{"formula": "amorphous SiO2 bearing 4.1 OH groups per square nanometer", "case": "C atom (in a molecule with no bond to the surface; bonded to O and Co; one of 6 alike) of intact adsorbed dicobalt hexacarbonyl tert-butylacetylene, coverage 0.69 per nm²", "xc": "PBEsol ΔSCF on r2SCAN+rVV10 geometries", "remark": "its lab check passed, but had no case like this; one small patch, and a learned potential made the glass; the surface is metastable, as it has a lower form; less sure, as electrons probably drifted into a level that the hole pulls down", "E_B(C 1s) (adsorbate-free surface E_vac = 0, calibrated to one experimental line) [eV]": 292.65}
{"formula": "(2×2)-O/Ru(0001) (0.25 ML, hcp hollow)", "case": "C atom (in C10H9Ru; bonded to H, 2 C and Ru, and to Ru of the surface) of the adsorbed product of the step RuCp2 → C10H9Ru* + H* (RuCp2 dissociates at a C-H bond of a ring), coverage 0.99 per nm²", "xc": "RPBE ΔSCF on r2SCAN+rVV10 geometries", "remark": "its lab check passed, but had no case like this; the product may have lower forms", "binding energy E_b of the carbon 1s level with respect to the Fermi energy after calibration to one experimental line [eV]": 284.38}
{"formula": "O(2×1)/Mo(110) with threefold-hollow adsorption at θ_O = 0.5", "case": "C atom (in C8H24N4Ta; bonded to 3 H and N; one of 8 alike) of reacted Ta(NMe2)5 (split into C8H24N4Ta (on Mo and O) and C2H6N (on Mo)), coverage 0.89 per nm²", "xc": "RPBE ΔSCF on r2SCAN+rVV10 geometries", "remark": "its lab check passed, but had no case like this; other products may be lower", "binding energy E_b of the carbon 1s level with respect to the Fermi energy after calibration to one experimental line [eV]": 285.43}
{"formula": "amorphous Al2O3 bearing 7.2 fluorine atoms per square nanometer", "case": "C atom (bonded to 3 H and N; one of 2 alike) of intact adsorbed HNMe2, coverage 0.90 per nm²", "xc": "r2SCAN ΔSCF on r2SCAN+rVV10 geometries", "remark": "its lab check passed, but had no case like this; one small patch, and a learned potential made the glass; the surface is metastable, as it has a lower form", "E_B(C 1s) (adsorbate-free surface E_vac = 0, calibrated to one experimental line) [eV]": 292.45}
{"formula": "Si(100)-(2×1):H,OH with one of each on every dimer and all OH along the same edge of the row", "case": "C atom (in C12H33HfN4; bonded to 3 H and N; one of 4 alike) of reacted Hf(NEtMe)4 (turned into C12H33HfN4 (with H from the slab, on O)), coverage 0.42 per nm²", "xc": "HSE06 ΔSCF on r2SCAN+rVV10 geometries", "remark": "its lab check passed, but had no case like this; other products may be lower", "E_B(C 1s) (adsorbate-free surface E_vac = 0, calibrated to one experimental line) [eV]": 289.50}
{"formula": "(-111)-oriented monoclinic HfO2 after surface hydroxylation (2.3 × 10¹⁴ terminal and 2.3 × 10¹⁴ bridging OH groups/cm²)", "case": "C atom (bonded to 2 H, C and Ga; one of 2 alike) of intact adsorbed GaEt3, coverage 0.76 per nm²", "xc": "PBEsol ΔSCF on r2SCAN+rVV10 geometries", "remark": "its lab check passed, but had no case like this", "E_B(C 1s) (adsorbate-free surface E_vac = 0, calibrated to one experimental line) [eV]": 288.38}
{"formula": "Ir(111), with a quarter layer of O in fcc hollows (2×2)", "case": "C atom (in C14H17Ru; bonded to 2 H and 2 C; one of 2 alike) of the adsorbed product of the step Ru(EtCp)2 → C14H17Ru* + H* (Ru(EtCp)2 dissociates at a C-H bond of an ethyl's CH3), coverage 0.98 per nm²", "xc": "r2SCAN ΔSCF on r2SCAN+rVV10 geometries", "remark": "its lab check passed, but had no case like this; the product may have lower forms", "binding energy E_b of the carbon 1s level with respect to the Fermi energy after calibration to one experimental line [eV]": 283.59}